We ran LDA on Ti4Bi3Sb [R3] (remark: doubtful: it includes the strain energy of another functional's geometry) and found that its energy relative to the composition-weighted average of TiBi and TiSb in their P213 forms is 6.250 meV/atom.
When Ti2BiSb [P21] is calculated with LDA (remark: doubtful: it includes the strain energy of another functional's geometry), the energy relative to the composition-weighted average of TiBi and TiSb in their P213 forms is 8.486 meV/atom.